Simulation summary

With optB88-vdW, we obtain for VPtS2Se2 (C2/m) a magnetic moment of 0.20 μB per atom.
Calculations on a 2D sheet of MnBiSbTe4 (in-plane strain: +1.2%, biaxial) with DFT (PBE) yield a magnetic moment of 0.71 μB per atom.